Calculated properties

V<sub>3</sub>O<sub>2</sub>F<sub>4</sub> [#92] was studied in r²SCAN+rVV10, where its density ρ equals 4.31 g/cc, its E<sub>compound</sub> − E<sub>competing</sub> phases equals -5 meV per atom and its crystal binding energy relative to isolated atoms equals 5.70 eV per atom. Within r²SCAN+rVV10, BaPtAs<sub>2</sub> [#63] is found to have a density ρ of 8.07 g/cc, a crystal binding energy relative to isolated atoms of 4.58 eV per atom and a DOS at the Fermi level of 0.03 per eV per atom. When Ca2MnO4 (I4/mmm) is measured, the density is 4.067 g/cm³ (K2NiF4 type, powder, 298 K, from measured lattice constants, X-ray density). Within r²SCAN+U, dicalcium manganate (Ca<sub>2</sub>MnO<sub>4</sub>) [#139] is found to have a density ρ of 4.11 g/cc and an E<sub>compound</sub> − E<sub>competing</sub> phases of 7 meV per atom. Measurements on Tl2Sn2S5 (C2/c) find a density of 5.73 g/cm³ (monoclinic, calculated from lattice parameters, X-ray). Within r²SCAN+rVV10, Tl<sub>2</sub>Sn<sub>2</sub>S<sub>5</sub> [#15] is found to have a density ρ of 5.73 g/cc, an E<sub>compound</sub> − E<sub>competing</sub> phases of 10 meV per atom and a crystal binding energy relative to isolated atoms of 3.51 eV per atom.